Calculated properties

compound & space group & case & theory & remark & result \\
\hline
the reaction Ir(C2H4)2(acac)* + H* → Ir(C2H4)2* + Hacac* on Ir(211) & - & Hacac: acetylacetone (enol), acac: acetylacetonate & harmonic transition-state theory on r²SCAN+rVV10//rev-vdW-DF2 & the same calculation in rev-vdW-DF2 missed its lab check on barriers; DFT didn't follow the whole path & log10 k_fwd (s⁻¹ per site, unit coverages) at 200 °C 3.5; log10 k_fwd (s⁻¹ per site, unit coverages) at 300 °C 5.2; log10 k_fwd (s⁻¹ per site, unit coverages) at 400 °C 6.4; log10 of the reverse rate constant in s⁻¹ at 300 °C, per site at unit coverages -9.3 \\
ZrSi2 & Cmcm & free-standing 0.93 nm diameter [001] nanowire, 15 atoms per repeat, as Zr5Si10, 300 K, current along the wire & RPBE on rescaled r²SCAN geometries & not checked against measurements; partly reconstructed from the ideal cut; very sensitive to the Fermi level & ballistic conductance Gb with EF shifted by -0.2 eV 3.33 G₀; ballistic conductance Gb with EF shifted by -0.1 eV 3.59 G₀; ballistic conductance Gb with EF shifted by +0.1 eV 3.88 G₀; ballistic conductance Gb with EF shifted by +0.2 eV 5.32 G₀ \\
Ga-Zn-O in the amorphous phase (Ga:Zn at. ratio 1:1) & - & O atom (bonded to 1 Ga and 3 Zn; 3.30 Å from the defect) at an O vacancy (charge +2; the missing O was bonded to 2 Ga and 1 Zn; nearest metals Ga at 1.9 Å, Zn at 2.0 Å, Ga at 2.7 Å, Ga at 3.3 Å and Zn at 3.4 Å) & LAK on r²SCAN geometries & such values missed their lab check; a learned potential made the glass & ¹⁷O quadrupole coupling C_Q (eQV_zz/h) -1.34 MHz \\
Pt(CH3)2(CO) + CH3OH → PtH(CH3O)(CH3)2(CO) (gas phase, oxidative addition) & - & - & transition-state theory with Eckart tunneling on ωB97M-V//ωB97X-D3(BJ) & this method missed its lab check on rates; may be far slower at low pressure & log₁₀[k∞(100 °C)/(cm³ molec⁻¹ s⁻¹)] -29.8; log₁₀[k∞(200 °C)/(cm³ molec⁻¹ s⁻¹)] -26.6; log₁₀[k∞(300 °C)/(cm³ molec⁻¹ s⁻¹)] -24.4; log₁₀[k∞(400 °C)/(cm³ molec⁻¹ s⁻¹)] -22.9 \\
rutile SnO2 & - & zinc at the tin position, charge -1, spin 1/2, about Cs symmetry, nucleus: Sn with 6 O at 2.06 to 2.07 Å, 4.8 Å from the atom with the most spin, mean of 2 alike & DD-PBE0 on HSE06 geometries & the isotropic part lacks core polarization & isotropic component of the tin-119 hyperfine tensor 12.3 MHz; A_dip(¹¹⁹Sn) (A∥ = A_iso + 2A_dip) -0.78 MHz \\
elementary step MoOF4* → MoF4* + O* on Al-covered Mo(110) with 14.3 preadsorbed Al atoms per nm² & - & 1.12 nm² cell & optB88-vdW//rev-vdW-DF2 & the same calculation in rev-vdW-DF2 missed its lab check on clean surfaces' barriers; the barrier may be far too high, as the path may not begin at the reactant's lowest pose; the barrier may be far too high, as the top wasn't joined to the reactant; no saddle, as the path falls straight to the products & maximum energy along the proposed reaction path, relative to the gas-phase reactant -3.19 eV \\
As_Se-substituted γ-InSe (R3m) at an As fraction of 2% on the Se site, 3.4×10²⁰ cm⁻³ & - & bulk layered crystal, periodic array of neutral dopants, site beside 3 In (in its layer's lower half, along z), at the undoped r2SCAN+rVV10 lattice, site symmetry 3m & r²SCAN on r²SCAN+rVV10 geometries & not checked against measurements; another form is close in energy, and other methods may prefer it & change in the Fermi level's distance below the VBM on including SOC (rigid bands of the undoped host holding as many holes) 0.012 eV \\
elementary step AlH3(ads) + CuCl(ads) → AlH3Cl(ads) + Cu(ads) on θ-CuAl2(101) (Al/Cu termination) & - & - & RPBE//rev-vdW-DF2 & - & ΔE‡ from the separately adsorbed reactants 0.26 eV \\
Ru(0001), with a quarter layer of O in hcp hollows (2×2) & - & band of the skeletal bend at CH bonded to two C and Pt (mixed with the symmetric Pt-C stretch of CH3 bonded to Pt; the higher in wavenumber of 2 such; one mode per cell) at the reacting site after the step Pt(MeCp)Me3 → Pt(MeCp)Me2* + Me*, 1.0 nm² cell & r²SCAN+rVV10 & not checked against measurements; the product may have lower forms & out-of-plane IR intensity per cell 1.0 km/mol \\
wurtzite GaN with 8.33% Be and 8.33% Sn on the cation sublattice & - & stress-free, one quasi-random Ga40Be4Sn4N48 cell, uniform polarization reversal through the layered hexagonal structure & r²SCAN & the same calculation in r2SCAN+rVV10 missed its lab check; real films switch at far lower fields & theoretical intrinsic coercivity from the steepest slope of the polarization-reversal path, forward 34.1 MV/cm; intrinsic Ec from the steepest slope of the path (backward) 33.8 MV/cm \\
elementary step TaCl5* → TaCl4* + Cl* on Al3Ta(110) (Al termination) with CH3CH(CH2)CH3 pre-adsorbed at 3.6 per nm² & - & 1.4 nm² cell & harmonic transition-state theory on RPBE//rev-vdW-DF2 & the layer rearranges into a higher form than its reference, and a lower one may exist; may be too fast, as any rise to the separated fragments isn't counted; the reactant is unbound in this method, so this means little & 200 °C forward rate constant, log10(k/s⁻¹) 9.3; 300 °C forward rate constant, log10(k/s⁻¹) 9.9; 400 °C forward rate constant, log10(k/s⁻¹) 10.3 \\
ZrHfO4 & Pc & tantalum at the hafnium position complexed with lanthanum at the zirconium position, polar orthorhombic phase, Hf and Zr in alternate (001) planes, charge +1, spin 1/2, about C1 symmetry, nucleus: O with 1 O at 2.07 Å, 2 Hf at 2.20 to 2.33 Å and 2 Zr at 2.22 to 2.27 Å, 2.07 Å from the atom with the most spin & PBEsol on HSE06 geometries & a lower, rearranged state exists & isotropic hyperfine interaction with the oxygen-17 nucleus -48.4 MHz; electron–nuclear dipolar coupling constant T for ¹⁷O (A∥ = A_iso + 2T) -56.5 MHz; e²qQ/h for ¹⁷O -5.26 MHz; Voronoi spin population of the atom 0.358 electrons \\
second intermediate of the Si(OSiH3)F2–OSiH3 cluster (modelling SiO2) during hydrolytic cleavage of its Si–O bond in water & - & 4 further explicit waters, in pure water, associative path; at this point: adduct & ωB97M-V/SMD//B3LYP-D4 & - & WBI of the Si–O bond to the leaving group 0.69; central Si atomic charge (IAO) 1.94 e; IAO atomic charge on the departing O atom -1.02 e \\
RhAl & Pm-3m & Zr migration by the vacancy mechanism, on Al's site, paired with a vacancy of Al & PBEsol on r²SCAN geometries & the same calculation in r2SCAN missed its lab check & Q at fixed vacancy concentration 2.24 eV \\
bare W(110) & - & ordered monolayer of the carboxylic acid C7H5F9O2 (R-COOH → RCOO* + ½ H2, R = 1H,1H,2H,2H-perfluorohexyl), 3.54 molecules per nm², 1 per cell & r²SCAN+rVV10 on rev-vdW-DF2 geometries & this kind of calculation missed its lab check; such changes were mostly too negative; a carboxylate has bent over, and binds through its carbon too & ΔΦ 0.70 eV \\
bare Ge(100) p(2×2) surface with tilted dimers & - & C atom (in C4H10Al; bonded to 3 H and C; one of 2 alike) of reacted AlEt3 (split into C4H10Al (on Ge) and C2H5 (on Ge)), coverage 0.78 per nm² & r²SCAN on r²SCAN+rVV10 geometries & other products may be lower & Q_Bader of C (ground state) -0.01 e; net Bader charge of the core-ionized carbon atom, core-hole charge included -1.11 e; core-hole-induced increase in the adsorbate's Bader electron count (overestimates CT) 0.13; range (max − min) of C 1s shifts over like atoms in the initial-state approximation 0.09 eV \\
Bi at the coincidence interface of Mo(110) with bcc Ta(110) & - & substituting on the most compressed Mo site, one solute atom per 0.63 nm², matched at 9:8 surface cells, rotated by 19.5°, Ta strained by 1.1% and 1.1% & r²SCAN & not checked against measurements; an idealized interface, with no sites tried inside the Ta; an atom of the conductor has entered the other material & energy change on moving the solute from a substitutional site in bulk Mo to the segregation site 0.02 eV \\
monoclinic HfO2 & P21/c & tantalum at the hafnium position complexed with lutetium at the hafnium position, charge -1, spin 1/2, about C1 symmetry, nucleus: Hf with 7 O at 2.04 to 2.24 Å, 3.41 Å from the atom with the most spin & HSE06 & hardly checked against measurements for such a metal; the isotropic part lacks core polarization & principal component of A(¹⁷⁷Hf) with the smallest absolute value 20.1 MHz; ¹⁷⁷Hf HFC principal value Aii (second largest in magnitude) 21.0 MHz; ¹⁷⁷Hf A-tensor eigenvalue of largest magnitude 21.5 MHz \\
bare RuAl(110) & - & surface Ru atom (bonded to 6 Al and 4 Ru, and to Mg of the adsorbate; level with the adsorbate-free surface's top heavy atom; one of 2 alike) beside intact adsorbed MgCp2, coverage 1.00 per nm² & RPBE ΔSCF on r²SCAN+rVV10 geometries & its lab check passed, but had no case like this; partly dissociated, with a bond stretched by over 18%; at best metastable, as a reacted form is lower & Ru 3d5/2 relative binding energy (substrate line set to zero) -0.12 eV \\
ZrO2(-111) (monoclinic, hydroxylated, bridging OH at 4.5 nm⁻²) & - & N atom (in C6H17HfN2O; bonded to 2 C and Hf, and to Zr of the surface) of the adsorbed product of the step O-Hf(NEtMe)3* + H2O → O-Hf(NEtMe)2(OH)* + HNEtMe (earlier: Hf(NEtMe)4 binds at O-H and loses NEtMe as HNEtMe), coverage 0.75 per nm² & PBEsol ΔSCF on r²SCAN+rVV10 geometries & not checked against measurements; the product may have lower forms & N 1s core-level shift relative to N bonded to 2 C and one Hf in gas-phase Hf(NEtMe)4 -0.26 eV \\
zinc-blende InAs & F-43m & V on In's site, neutral, 2 unpaired electrons, 1e20 defects/cm³ & r²SCAN + T-matrix and Boltzmann transport & this method missed its lab check; leaves out scattering by the defect's spin or reorientation; the host's gap nearly or wholly closes in this functional & lattice thermal conductivity (LTC) at T = 200 K 26.7 W/m·K; lattice thermal conductivity (LTC) at T = 400 K 13.5 W/m·K; lattice thermal conductivity (LTC) at T = 600 K 8.65 W/m·K \\
cubic Dy2O3 & - & nickel at an interstitial site & r²SCAN with HSE06 band edges & a lower state may be missing & ZPL energy for hole capture by the +1 charge state 2.75 eV; lattice reorganization energy λ (h⁺ capture, initial q = +1) 1.62 eV; emission FWHM at 300 K for hole capture in charge state +1 0.73 eV \\
hydroxylated anatase TiO2(001) slab with 4.7 terminally bound OH per nm² of surface & - & C atom (bonded to 2 H, N and C; one of 3 alike) of intact adsorbed NEt3, coverage 0.78 per nm² & HSE06 ΔSCF on r²SCAN+rVV10 geometries & the real surface's full reconstruction is left out; at best metastable, as a reacted form is lower & BE(C 1s) relative to E_vac of the surface prior to adsorption (single-line experimental calibration) 290.86 eV \\
surface decomposition of SiCl3I* to SiCl3* + I* on the Si termination of Mo5Si3(110) & - & - & harmonic transition-state theory on RPBE//rev-vdW-DF2 & - & log10 of the reverse rate constant in s⁻¹ at 300 °C, per site at unit coverages -0.9; log10 of the reaction probability per gas-surface collision at 300 °C -9.1 \\
In-Ga-O in the amorphous phase (In:Ga at. ratio 2:1) & - & In atom (neighbours O at 2.06, 2.07, 2.29 and 2.39 Å; H at 1.72 Å; nearest metal In at 3.17 Å; 1.72 Å from the defect) at an O vacancy holding two H (charge 0; as two H on metals; the missing O was bonded to 2 In and 1 Ga; nearest metals Ga at 1.9 Å, In at 2.0 Å, In at 2.1 Å, In at 3.4 Å and In at 3.8 Å) & r²SCAN & such values missed their lab check, which had only other elements; a learned potential made the glass; the structure isn't a minimum in HSE06; includes a lasting rearrangement of the glass & QCC C_Q for In-115 -422 MHz; electric-field-gradient (EFG) asymmetry η 0.69 \\
HfSiO4 & I41/amd & hydrogen at an interstitial site complexed with an oxygen vacancy defect, charge -2, C1 symmetry, local vibrational mode: the only one & HSE06 at r²SCAN's lattice & - & harmonic frequency calculated in the 96-atom host supercell with one k-point 1769 1/cm \\
ZnO & - & nitrogen at an interstitial site, charge 0, spin 1/2, about Cs symmetry, nucleus: O with 4 Zn at 1.95 to 1.99 Å, 3.75 Å from the atom with the most spin, mean of 2 alike & DD-PBE0 on HSE06 geometries & - & isotropic hyperfine interaction with the oxygen-17 nucleus -3.48 MHz; electron–nuclear dipolar coupling constant T for ¹⁷O (A∥ = A_iso + 2T) -1.03 MHz; e²qQ/h for ¹⁷O 1.28 MHz; Voronoi spin population of the atom 0.005 electrons \\
bare MgO(100) & - & one impact of a neutral 35 eV Ar atom, incident along the normal, aimed at a point 0.1 Å from the highest atom, which is O, on a line that passes 0.09 Å from O at the top and 0.10 Å from Mg 2.1 Å below the top, slab at 0 K, depths below the host's highest atom, negative above it & r²SCAN molecular dynamics & one trajectory, not a mean & depth z of the projectile 1 fs into the simulation -3.52 Å; depth z of the projectile 6 fs into the simulation -2.87 Å; depth z of the projectile 11 fs into the simulation -2.22 Å; depth z of the projectile 16.3 fs into the simulation -1.58 Å; depth z of the projectile 19.9 fs into the simulation -1.20 Å; depth z of the projectile 23.9 fs into the simulation -0.89 Å \\
amorphous Nb2O5 & - & reaction Nb-O + NH3 → Nb-NH2 + H-O of one molecule with one Nb-O bond, at one 2 Å bond picked as typical, with the attacked Nb bonded to 6 O, and the leaving O to 2 Nb at an angle of 148° to the bond & transition-state theory on r²SCAN+rVV10 & not checked against measurements; a learned potential made the glass; other bonds change too; the search is unsure in glasses with a metal; includes the molecule's move from another atom, where it may react more easily; the attacked bond doesn't fully break; no tunnelling or back reaction & base-10 logarithm of the unimolecular rate constant in s⁻¹ for reaction of the pre-reactive complex at 400 °C -4.4; base-10 logarithm of the unimolecular rate constant in s⁻¹ for reaction of the pre-reactive complex at 900 °C 2.8 \\
InGaZnO4 (amorphous, low density, 5.24 g/cm³) & - & O atom (neighbours Ga at 1.86 Å (which has 4 O), Ga at 1.87 Å (3 O), Ga at 2.04 Å (4 O); 2.04 Å from the defect) at an O vacancy holding one H (charge 0; as H on metal; the missing O was bonded to 2 Ga and 1 Zn; nearest metals Ga at 1.7 Å, Zn at 2.0 Å, Ga at 2.3 Å, Zn at 3.0 Å and Zn at 3.4 Å) & r²SCAN & not checked against measurements; a learned potential made the glass; it may ionize in a larger cell; this form is never the stable one in HSE06 & oxygen-17 isotropic hyperfine coupling (HFC) -50.9 MHz; principal value of A(¹⁷O) with the smallest magnitude -38.1 MHz; ¹⁷O hyperfine coupling Ayy (intermediate-magnitude principal value) -38.4 MHz; principal ¹⁷O hyperfine coupling constant of largest magnitude -76.4 MHz \\
vacancy-compensated Y-doped Pca2₁ HfO2, Y on 6.25% of cation sites and vacancies on 1.56% of O sites & - & clamped to the polar phase's (001) plane at -3% biaxial strain, in its own lowest orientation, one quasi-random Hf30Y2O63 cell & LDA & not checked against measurements & shortest pseudocubic lattice parameter 4.843 Å; intermediate axis length of the pseudocubic unit cell 5.038 Å; largest pseudocubic lattice parameter 5.257 Å \\
amorphous multicomponent oxide with In, Ga and Zn cations in a mole ratio of 4:1:1 & - & O atom (bonded to 4 In; 3.75 Å from the defect) at interstitial H (charge +1; as a hydroxyl; nearest metals Ga at 2.6 Å, In at 2.6 Å, In at 2.8 Å, In at 3.0 Å and In at 3.3 Å) & HSE06 on r²SCAN geometries & such values missed their lab check; a learned potential made the glass; the structure isn't a minimum in HSE06; includes a lasting rearrangement of the glass & ¹⁷O quadrupole coupling C_Q (eQV_zz/h) -3.47 MHz \\